Calculated properties

compound	symmetry	case	functional	remark	result
rhombohedral V2AlC	R-3m	-	WC	-	mean density of states in a window of roughly ±0.2 eV centred on EF 0.844 states/eV per atom; mean Fermi velocity ⟨vF⟩ 2.432 10⁵ m/s
monoclinic HfNbTi2C4	P2/m	-	optB86b-vdW	-	mean density of states in a window of roughly ±0.2 eV centred on EF 0.255 states/eV per atom
Zr2TiPt	P4/mmm	-	r²SCAN+rVV10	-	mean density of states in a window of roughly ±0.2 eV centred on EF 0.888 states/eV per atom; mean Fermi velocity ⟨vF⟩ 3.504 10⁵ m/s
tetragonal Sb2Te	P4/nmm	-	DFT-LDA	-	mean density of states in a window of roughly ±0.2 eV centred on EF 0.462 states/eV per atom
PtAu2Zn	P4/mmm	-	WC	-	mean density of states in a window of roughly ±0.2 eV centred on EF 0.170 states/eV per atom; mean Fermi velocity ⟨vF⟩ 8.042 10⁵ m/s
MoPt2-type VNi2	-	-	LDA (VWN)	-	mean density of states in a window of roughly ±0.2 eV centred on EF 0.864 states/eV per atom; mean Fermi velocity ⟨vF⟩ 3.486 10⁵ m/s
GeSi3	Cc	-	DFT-LDA	-	mean density of states in a window of roughly ±0.2 eV centred on EF 0.127 states/eV per atom
Zr2TiN3	Immm	-	SOGGA	-	mean density of states in a window of roughly ±0.2 eV centred on EF 0.386 states/eV per atom
hexagonal ScPt2In	P6_3/mmc	-	DFT-LDA	-	mean density of states in a window of roughly ±0.2 eV centred on EF 0.598 states/eV per atom
trigonal AuB	P-3m1	-	LAK	-	mean density of states in a window of roughly ±0.2 eV centred on EF 0.328 states/eV per atom; mean Fermi velocity ⟨vF⟩ 8.823 10⁵ m/s
tetragonal ordered Ga0.6In0.4Bi	I-4m2	under biaxial strain of +0.8% in the (100) plane	r²SCAN+SOC	-	mean density of states in a window of roughly ±0.2 eV centred on EF 0.120 states/eV per atom
trigonal Ga3PSb2	P3m1	-	SCAN	-	mean density of states in a window of roughly ±0.2 eV centred on EF 0.039 states/eV per atom
rhombohedral SrMg2Zn2Ga2	R-3m	-	optB88-vdW	-	mean density of states in a window of roughly ±0.2 eV centred on EF 0.273 states/eV per atom
Ir5Pt	Cmmm	-1% biaxial strain in the (001) plane	HSE12s	-	mean density of states in a window of roughly ±0.2 eV centred on EF 0.785 states/eV per atom; ΔE vs. the undeformed cell 5.976 meV per atom; mean in-plane stress (negative in compression) -6.979 GPa
tetragonal Zr2PdAu3	P4mm	-	optB88-vdW	-	mean density of states in a window of roughly ±0.2 eV centred on EF 0.480 states/eV per atom
tetragonal CrMn2Ni	P4/mmm	uniaxial strain ∥ [100]: -0.75%	DFT (PBEsol)	doubtful	mean density of states in a window of roughly ±0.2 eV centred on EF 0.910 states/eV per atom; mean Fermi velocity ⟨vF⟩ 2.059 10⁵ m/s; spin polarization near the Fermi level -49.92 %; max. atomic spin moment ms 2.458 μB; ΔE vs. the undeformed cell 0.185 meV per atom; longitudinal stress in uniaxial tension (+) or compression (−) -0.748 GPa
trigonal AuSnBi	P3m1	-	HSE06 hybrid DFT	-	mean density of states in a window of roughly ±0.2 eV centred on EF 0.409 states/eV per atom; mean Fermi velocity ⟨vF⟩ 11.35 10⁵ m/s
WC-type TaC	-	-	DFT (PBEsol)	-	mean density of states in a window of roughly ±0.2 eV centred on EF 0.816 states/eV per atom; mean Fermi velocity ⟨vF⟩ 3.732 10⁵ m/s
trigonal TiTa2Si2C5	P3m1	-	HSE06 hybrid DFT	-	mean density of states in a window of roughly ±0.2 eV centred on EF 0.291 states/eV per atom
rhombohedral LaTaAs2	R-3m	lattice fixed to that of LaHfAs2	DFT (PBEsol)	-	mean density of states in a window of roughly ±0.2 eV centred on EF 0.426 states/eV per atom; mean Fermi velocity ⟨vF⟩ 3.968 10⁵ m/s; orientationally averaged unscreened plasma frequency 2.933 eV; intraband plasma frequency ωp (E ∥ ab) 3.111 eV; ωp ∥ c 2.541 eV; ⟨ρλ⟩ (orientational average) 23.85 10⁻¹⁶ Ω m²
orthorhombic AgInAu2	Pmm2	-	v2-sregTM	-	mean density of states in a window of roughly ±0.2 eV centred on EF 0.337 states/eV per atom; mean Fermi velocity ⟨vF⟩ 9.973 10⁵ m/s
tetragonal NiAg3	P4/mmm	-	DFT-LDA	-	mean density of states in a window of roughly ±0.2 eV centred on EF 0.614 states/eV per atom; mean Fermi velocity ⟨vF⟩ 4.610 10⁵ m/s; orientationally averaged unscreened plasma frequency 5.862 eV; intraband plasma frequency ωp (E ∥ ab) 5.840 eV; ωp ∥ c 5.907 eV; ⟨ρλ⟩ (orientational average) 9.416 10⁻¹⁶ Ω m²
Sc3RhNi2	P4/mmm	-	rev-vdW-DF2	-	mean density of states in a window of roughly ±0.2 eV centred on EF 0.594 states/eV per atom
tetragonal FeIrCu2	P4mm	-	TM	not the ground state	mean density of states in a window of roughly ±0.2 eV centred on EF 0.902 states/eV per atom; mean Fermi velocity ⟨vF⟩ 3.258 10⁵ m/s; spin polarization near the Fermi level 8.83 %; max. atomic spin moment ms 2.561 μB
tetragonal LaIrGaN	P4/nmm	-	HSE06 hybrid DFT	-	mean density of states in a window of roughly ±0.2 eV centred on EF 0.210 states/eV per atom
MgAuCu2	I4/mmm	-	SG4	-	mean density of states in a window of roughly ±0.2 eV centred on EF 0.298 states/eV per atom; mean Fermi velocity ⟨vF⟩ 10.84 10⁵ m/s
rhombohedral PbZn4S4Te	R3m	-	DFT-LDA	-	mean density of states in a window of roughly ±0.2 eV centred on EF 0.143 states/eV per atom
orthorhombic Nb2MoAl	Ama2	-	HSE06 hybrid DFT	-	mean density of states in a window of roughly ±0.2 eV centred on EF 0.916 states/eV per atom
rhombohedral TiTaW2Mo4	R-3m	-	HSE06 hybrid DFT	-	mean density of states in a window of roughly ±0.2 eV centred on EF 0.546 states/eV per atom
rhombohedral MoNi4	R-3m	-	DFT (PBEsol)	doubtful	mean density of states in a window of roughly ±0.2 eV centred on EF 1.596 states/eV per atom
TaNiSi	P-62m	on the lattice of ZrNiSi	WC	-	mean density of states in a window of roughly ±0.2 eV centred on EF 0.856 states/eV per atom
Ru5Pt	P-6m2	-	r2SCAN meta-GGA	-	mean density of states in a window of roughly ±0.2 eV centred on EF 0.891 states/eV per atom; orientationally averaged unscreened plasma frequency 7.286 eV; intraband plasma frequency ωp (E ∥ ab) 7.896 eV; ωp ∥ c 5.880 eV; ⟨ρλ⟩ (orientational average) 5.564 10⁻¹⁶ Ω m²; (ρλ)_ab 4.812 10⁻¹⁶ Ω m²